First-principles data

Formula & Theory & Ag height above the topmost atoms of the clean surface [Å] & Ag off-centering distance [Å] & r(Ag–nearest Ru) [Å] & net Bader charge of Ag [e] & Maximum relaxation distance of any host atom [Å] \\
\hline
Ag in place of one Ru atom 0.3 Å below the Ru(10-11) surface & rev-vdW-DF2 & 0.13 & 0.44 & 2.67 & -0.12 & 0.10 \\